SiGe oxide etching by OH⁻(aq) (cluster Ge(OH)<sub>3</sub>-OSiH<sub>3</sub>, Ge-O bond broken), 2 further explicit waters, etchant at 1 mol/L, associative path | ωB97M-V/SMD//B3LYP-D4 (remark: this method missed its lab check) | electronic energy of the pre-reaction complex with respect to the separated reactants: -89.0 kJ/mol | relative electronic energy of TS1 (Ge–O formation and H transfer, separated reactants set to zero): -62.5 kJ/mol | E<sub>el</sub>(adduct intermediate) − E<sub>el</sub>(separated reactants): -113.3 kJ/mol | ΔE<sub>elec</sub> of the Ge–O bond-breaking transition state TS2 vs. separated reactants: -82.7 kJ/mol | electronic energy of the exit-channel complex relative to the separated-reactant asymptote: -99.1 kJ/mol
cleavage of the Si(OH)<sub>2</sub>-O Si-O bond in ring Si(OH)<sub>2</sub>O(SiH<sub>2</sub>O) (strained-SiO<sub>2</sub> cluster model) by HF in the presence of H<sub>3</sub>PO<sub>4</sub>, in water, 3 further explicit waters, etchant at 1 mol/L, its parts already together, associative path | ωB97M-V/SMD//B3LYP-D4 (remark: this method missed its lab check) | electronic energy of the pre-reaction complex with respect to the separated reactants: -36.0 kJ/mol | relative electronic energy of TS1 (Si–F formation and H transfer, separated reactants set to zero): -33.9 kJ/mol | E<sub>el</sub>(adduct intermediate) − E<sub>el</sub>(separated reactants): -87.0 kJ/mol | electronic energy of the second transition state (Si–O bond breaking with hydrogen transfer) with respect to the isolated reactants: -83.9 kJ/mol | electronic energy of the exit-channel complex relative to the separated-reactant asymptote: -161.6 kJ/mol
the aqueous cleavage of the Nb-O bond of NbO(OH)2-ONbO(OH)2 (a cluster model of Nb2O5) by HF with H3O⁺, 3 further explicit waters, etchant at 1 mol/L, its parts already together, a path on which the metal first binds the new group | ωB97M-V/SMD//B3LYP-D4 (remark: this method missed its lab check; a structure keeps a stray imaginary mode; includes the metal's uptake of water; the metal may hold too few waters; forms with a further bridge, which can be much lower, were left out) | electronic energy of the pre-reaction complex with respect to the separated reactants: -140.1 kJ/mol
Si-Si bond oxidation by H<sub>2</sub>O<sub>2</sub> in water (silicon cluster model Si(SiH<sub>3</sub>)F<sub>2</sub>-SiH<sub>3</sub>), 1 further explicit water, etchant at 1 mol/L, multistep oxidation | ωB97M-V/SMD//B3LYP-D4 (remark: this method missed its lab check) | electronic energy of the pre-reaction complex with respect to the separated reactants: -26.7 kJ/mol | electronic energy of TS1 (Si–O bond formation) relative to the isolated reactants: 24.6 kJ/mol | ΔE<sub>elec</sub> of the first intermediate (adduct) vs. separated reactants: 19.7 kJ/mol | electronic energy of the second saddle point (H transfer) relative to the separated-reactant asymptote: 41.9 kJ/mol | INT2 (adduct) electronic energy relative to infinitely separated reactants: 15.9 kJ/mol | electronic energy of the exit-channel complex relative to the separated-reactant asymptote: -585.7 kJ/mol
Si–N bond-breaking reaction between OH⁻ and a cluster mimicking silicon nitride (SiF<sub>3</sub>-N(SiH<sub>3</sub>)<sub>2</sub>) under aqueous conditions, 6 further explicit waters, etchant at 1 mol/L, associative path | ωB97M-V/SMD//B3LYP-D4 (remark: this method missed its lab check) | electronic energy of the pre-reaction complex with respect to the separated reactants: -31.2 kJ/mol | ΔE<sub>elec</sub> of the first intermediate (adduct) vs. separated reactants: -158.9 kJ/mol | ΔE<sub>el</sub>(TS2, Si–O formation) vs. separated reactants: -114.6 kJ/mol | INT2 (adduct) electronic energy relative to infinitely separated reactants: -120.4 kJ/mol | TS3 electronic energy relative to the sum of the isolated reactant energies (3-fold H transfer): -76.9 kJ/mol | IM3 adduct electronic energy (vs. free reactants): -147.8 kJ/mol
the aqueous oxidation of the Si-Ge bond of Si(OH)3-GeH3 (a cluster model of SiGe) by ClO⁻, 3 further explicit waters, etchant at 1 mol/L, one-step oxidation | ωB97M-V/SMD//B3LYP-D4 (remark: this method missed its lab check) | electronic energy of the pre-reaction complex with respect to the separated reactants: -55.3 kJ/mol | electronic energy of the transition state relative to the separated reactants (Si-O forms, Ge-O forms, Si-Ge breaks and O-Cl breaks): -40.6 kJ/mol | electronic energy of the exit-channel complex relative to the separated-reactant asymptote: -529.7 kJ/mol
aqueous cleavage of the Si-H bond of Si(OSiH3)(SiH3)2-H (a cluster model of silicon's native oxide) by acid hydrolysis with H3O⁺, 3 further explicit waters, etchant at 1 mol/L, direct path with no adduct | ωB97M-V/SMD//B3LYP-D4 (remark: this method missed its lab check; probably too high, as the hydronium must stay beside the bond) | electronic energy of the pre-reaction complex with respect to the separated reactants: -24.8 kJ/mol | electronic energy of the exit-channel complex relative to the separated-reactant asymptote: -72.9 kJ/mol
the aqueous cleavage of the Hf-O bond of Hf(OSiH3)2(OH)-OSiH3 (a cluster model of a silicate of Hf) by HF, 3 further explicit waters, etchant at 1 mol/L, a path on which the metal first binds the new group | ωB97M-V/SMD//B3LYP-D4 (remark: this method missed its lab check; includes the metal's uptake of water; the metal may hold too few waters; forms with a further bridge, which can be much lower, were left out) | electronic energy of the pre-reaction complex with respect to the separated reactants: -133.9 kJ/mol | electronic energy of TS1 (Hf–F bond formation) relative to the isolated reactants: -99.3 kJ/mol | electronic energy of intermediate I1 (bond retained, non-aqua ligand newly attached to the metal) measured from the separated-reactant limit: -163.6 kJ/mol | TS2 electronic energy (3 × H transfer, vs. free reactants): -115.0 kJ/mol | ΔE<sub>elec</sub> (separated reactants → Int2, bond intact, new metal-bound group other than H2O): -134.6 kJ/mol | electronic energy ΔE of the third TS (rupture of the Hf–O bond) measured from the isolated reactants: -107.3 kJ/mol
H<sub>2</sub>O<sub>2</sub>/NH<sub>3</sub>-mediated oxidation of the Ge-Ge bond of GeH<sub>2</sub>(OH)-GeH<sub>3</sub> (cluster model for Ge) in water, 3 further explicit waters, etchant at 1 mol/L, its parts already together, one-step oxidation | ωB97M-V/SMD//B3LYP-D4 (remark: this method missed its lab check) | electronic energy of the pre-reaction complex with respect to the separated reactants: -36.0 kJ/mol | electronic energy of the transition state relative to the separated reactants (2 Ge-O bonds form, Ge-Ge breaks, O-O breaks and H transfer): 50.3 kJ/mol | electronic energy of the exit-channel complex relative to the separated-reactant asymptote: -412.9 kJ/mol
aqueous-phase oxidation of the germanium–silicon bond in Ge(SiH<sub>3</sub>)<sub>2</sub>(OH)-SiH<sub>3</sub> (a model cluster for SiGe) using H<sub>2</sub>O<sub>2</sub> as the oxidant along with HF, 3 further explicit waters, etchant at 1 mol/L, its parts already together, multistep oxidation | ωB97M-V/SMD//B3LYP-D4 (remark: this method missed its lab check) | electronic energy of the pre-reaction complex with respect to the separated reactants: -37.7 kJ/mol | electronic energy of TS1 (Si–F bond formation) relative to the isolated reactants: 7.9 kJ/mol | electronic energy of the first intermediate relative to the separated reactants (with the bond whole): -24.5 kJ/mol | ΔE<sub>elec</sub> of the Ge–Si bond-breaking transition state TS2 vs. separated reactants: -1.3 kJ/mol | electronic energy of the second intermediate relative to the separated reactants (with the bond broken and nothing in its place): -36.1 kJ/mol | electronic energy of the third transition state relative to the separated reactants (Ge-O forms, O-O breaks and 3 H transfers): 18.8 kJ/mol
reaction of the SiGe model cluster Ge(SiH<sub>3</sub>)<sub>3</sub>-SiH<sub>3</sub> with OH⁻ and N(CH<sub>3</sub>)<sub>4</sub>⁺ in water that breaks the Ge–Si bond, 3 further explicit waters, etchant at 1 mol/L, its parts already together, direct path with no adduct | ωB97M-V/SMD//B3LYP-D4 (remark: this method missed its lab check) | electronic energy of the pre-reaction complex with respect to the separated reactants: -28.4 kJ/mol | TS1 (Ge–O bond making, Ge–Si bond breaking) ΔE<sub>el</sub> vs. infinitely separated reactants: 55.7 kJ/mol | electronic energy change from the separated reactants to the intermediate in which the bond is broken and the central atom bears a new group: 54.7 kJ/mol | electronic energy of the second saddle point (H transfer) relative to the separated-reactant asymptote: 75.0 kJ/mol | electronic energy of the exit-channel complex relative to the separated-reactant asymptote: -11.5 kJ/mol
W–O bond scission in WO<sub>2</sub>(OH)-OWO<sub>2</sub>OH, a molecular model of WO<sub>3</sub>, via acidic hydrolysis with H<sub>3</sub>O⁺ in water, 4 further explicit waters, etchant at 1 mol/L, hydrolysis | ωB97M-V/SMD//B3LYP-D4 (remark: this method missed its lab check; includes the metal's uptake of water; the metal may hold too few waters; forms with a further bridge, which can be much lower, were left out) | electronic energy of the pre-reaction complex with respect to the separated reactants: -116.8 kJ/mol | electronic energy of the exit-channel complex relative to the separated-reactant asymptote: -85.6 kJ/mol
combined attack of HF and H<sub>3</sub>O⁺ on a SiH(GeH<sub>3</sub>)<sub>2</sub>-GeH<sub>3</sub> cluster representing SiGe with Si–Ge bond rupture in aqueous medium, 3 further explicit waters, etchant at 1 mol/L, its parts already together, direct path with no adduct | ωB97M-V/SMD//B3LYP-D4 (remark: this method missed its lab check) | electronic energy of the pre-reaction complex with respect to the separated reactants: -26.2 kJ/mol | transition-state electronic energy relative to separated reactants, Si-F bond making, Si-Ge scission and 3 H transfers: 70.0 kJ/mol | electronic energy of the exit-channel complex relative to the separated-reactant asymptote: -81.7 kJ/mol
the aqueous oxidation of the Si-Si bond of SiH(SiH3)2-SiH3 (a cluster model of silicon) by HO2⁻, 6 further explicit waters, etchant at 1 mol/L, multistep oxidation | ωB97M-V/SMD//B3LYP-D4 (remark: this method missed its lab check) | electronic energy of the pre-reaction complex with respect to the separated reactants: -33.7 kJ/mol | electronic energy of TS1 (Si–O bond formation) relative to the isolated reactants: -29.9 kJ/mol | electronic energy of the intermediate relative to separated reactants, bond intact: -44.4 kJ/mol | electronic energy of the second transition state relative to the separated reactants (2 Si-O bonds form, Si-Si breaks and O-O breaks): -0.7 kJ/mol | electronic energy of the exit-channel complex relative to the separated-reactant asymptote: -534.2 kJ/mol
hydrolysis of the Ga–O bond in the Ga<sub>2</sub>O<sub>3</sub> cluster model GaCl<sub>2</sub>(H<sub>2</sub>O)-OGa(OH)<sub>2</sub>(H<sub>2</sub>O) by H2O in aqueous solution, 3 further explicit waters, in pure water, hydrolysis | ωB97M-V/SMD//B3LYP-D4 (remark: this method missed its lab check; includes the metal's uptake of water; the metal may hold too few waters; forms with a further bridge, which can be much lower, were left out) | electronic energy of the pre-reaction complex with respect to the separated reactants: -59.7 kJ/mol | relative electronic energy of the Ga–O cleavage transition state (separated reactants as zero): -40.0 kJ/mol | electronic energy of the exit-channel complex relative to the separated-reactant asymptote: -58.2 kJ/mol
Si-O bond cleavage of cluster Si(CH<sub>2</sub>NH<sub>2</sub>)(OH)<sub>2</sub>-OSiH<sub>3</sub> (modelling a low-k film or a silane monolayer) by aqueous HF with H<sub>3</sub>O⁺, 3 further explicit waters, etchant at 1 mol/L, its parts already together, associative path | ωB97M-V/SMD//B3LYP-D4 (remark: this method missed its lab check) | electronic energy of the pre-reaction complex with respect to the separated reactants: -125.9 kJ/mol